DFT-PBEsol run on spinel Ga2CoO4, on the lattice of MnGa2O4 finished: mean nearest-neighbor separation = 1.998 angstrom, average distance from the Co site to its 4 nearest neighbors = 1.990 angstrom
DFT-PBEsol run on CoMoW2 [Fm-3m], +1.6% uniaxial strain along [111], other dimensions held finished: mean nearest-neighbor separation = 2.655 angstrom, distance from molybdenum to the closest atom in its first coordination shell = 2.658 angstrom, longest Mo–X distance (X = first-shell neighbor) = 2.689 angstrom
DFT-PBEsol run on TaNbN2 [P-6], +3% uniaxial strain along [0001], other dimensions held finished: mean nearest-neighbor separation = 2.083 angstrom, distance from niobium to the closest atom in its first coordination shell = 2.184 angstrom, longest Nb–X distance (X = first-shell neighbor) = 2.191 angstrom
DFT-PBEsol run on orthorhombic W2C, +1.6% uniaxial strain along [001], other dimensions held finished: mean nearest-neighbor separation = 2.107 angstrom, distance from carbon to the closest atom in its first coordination shell = 2.107 angstrom, longest C–X distance (X = first-shell neighbor) = 2.122 angstrom